Crystal & Symmetry & System & Theory & Remark & Fermi contact term for ⁶⁹Ga [MHz] & b(⁶⁹Ga) (axial hf term, A∥ = a + 2b) [MHz] \\
\hline
wurtzite GaN & P63mc & Fe on Ga's site next to interstitial N, charge +1, spin 5/2, about C1 symmetry, nucleus: Ga with 4 N at 1.93 to 1.96 Å, 3.17 Å from the atom with the most spin & DD-PBE0 on HSE06 geometries & a state with opposed spins is lower; not HSE06's ground state; the isotropic part lacks core polarization & 6.71 & 0.99 \\
beta-gallium oxide & - & Be_Ga–Li_i, charge +1, spin 1/2, on the Ga site with 4 O at a mean 1.84 Å, about Cs symmetry, nucleus: Ga with 5 O at 1.82 to 1.99 Å and 1 Li at 2.36 Å, 2.35 Å from the atom with the most spin & PBEsol on HSE06 geometries & the isotropic part lacks core polarization & -48.6 & 1.34 \\
gallium arsenide (GaAs) & - & Ga_As–Si_As, charge +1, spin 1, about Cs symmetry, nucleus: Ga with 3 As at 2.42 to 2.45 Å and 1 Ga at 2.55 Å, 2.55 Å from the atom with the most spin, mean of 2 alike & PBEsol on HSE06 geometries & the ground state is unsure; a mean over unlike nuclei or directions; not a gapped ground state in this method; the isotropic part lacks core polarization & 66.9 & 22.2 \\
gallium phosphide (GaP) & - & N_P–S_P, charge 0, spin 1/2, about Cs symmetry, nucleus: Ga with 1 N at 2.05 Å, 2 P at 2.43 to 2.44 Å and 1 S at 2.59 Å, with the most spin & PBEsol on HSE06 geometries & this charge is never the stable one; the isotropic part lacks core polarization & 1606 & 12.8 \\
ordered Hf0.5Zr0.5O2 & Pc & Ga_Hf–Ga_Hf, polar orthorhombic phase, Hf and Zr in alternate (001) planes, charge -1, spin 1/2, about C1 symmetry, nucleus: Ga with 6 O at 1.90 to 2.16 Å, part of the defect, 1.9 Å from the atom with the most spin & HSE06 & this charge is never the stable one; the isotropic part lacks core polarization & -114 & 1.03 \\
silicon (Si) & - & Ga_Si–Mn_i, charge +1, spin 5/2, about C3v symmetry, nucleus: Ga with 4 Si at 2.33 to 2.49 Å and 1 Mn at 2.47 Å, part of the defect, 2.47 Å from the atom with the most spin & PBEsol on HSE06 geometries & the isotropic part lacks core polarization & -9.80 & -3.44 \\